DFT-LDA run on coherent rutile TiO2/ZrO2 multilayer with periodic (110) stacking, period of 1 + 3 cation planes, relaxed to zero stress, Pm (remark: not checked against measurements) finished: calculated energy gap = 2.60 eV
HSE06 on r2SCAN+rVV10 geometries run on HfO2, polar orthorhombic Pca21 structure, O sublattice 1.56% vacant with no charge compensation, (111) film at 0% biaxial strain, Hf32O63 cell, uniform polarization reversal through the tetragonal structure finished: calculated energy gap (at the transition state) = 2.65 eV
HSE06 on r2SCAN+rVV10 geometries run on Sr-doped polar orthorhombic HfO2 (Pca2₁) with Sr on 6.25% of cation sites and charge-compensating vacancies on 3.12% of O sites, (111) film, in-plane biaxial strain +2%, a single quasi-random Hf30Sr2O62 configuration (remark: not checked against measurements; the polar phase is strongly distorted) finished: calculated energy gap (counting any defect levels) = 5.54 eV
r2SCAN+rVV10 run on Sr-doped, O-deficient tetragonal ZrO2 (P42/nmc) with Sr on 3.12% of cation sites and compensating vacancies on 1.56% of O sites, lattice-matched to the polar phase's (111) plane under +3% biaxial strain, own minimum-energy orientation, cation disorder from a single Zr31SrO63 SQS (remark: not checked against measurements; the tetragonal cell is distorted, and is tetragonal only on average) finished: calculated energy gap (counting any defect levels) = 4.24 eV
GGA-PBEsol run on Ca-doped polar orthorhombic HfO2 (Pca2₁) with Ca on 3.12% of cation sites and charge-compensating vacancies on 1.56% of O sites, (111) film, in-plane biaxial strain 0%, a single quasi-random Hf31CaO63 configuration (remark: not checked against measurements) finished: calculated energy gap (counting any defect levels) = 3.65 eV
r²SCAN run on wurtzite GaN with Y on 33.3% of the cation sites, (0001) film at -1% biaxial strain, one quasi-random Ga32Y16N48 cell (remark: the same calculation in HSE06 missed its lab check) finished: calculated energy gap (counting any defect levels) = 2.30 eV
HSE06 on r2SCAN+rVV10 geometries run on Mg-doped polar orthorhombic HfO2 (Pca2₁) with Mg on 3.12% of cation sites and charge-compensating vacancies on 1.56% of O sites, (111) film, in-plane biaxial strain +1%, a single quasi-random Hf31MgO63 configuration (remark: not checked against measurements) finished: calculated energy gap (counting any defect levels) = 5.36 eV
DFT-LDA run on lanthanum- and cerium-doped Pca2_1 Hf0.5Zr0.5O2 with the two dopants on 12.5% and 6.25% of the cation sites respectively and 3.12% of the O sites vacant for charge compensation, fully relaxed, single Hf13Zr13La4Ce2O62 SQS (remark: not checked against measurements; the polar phase is strongly distorted) finished: calculated energy gap (counting any defect levels) = 1.76 eV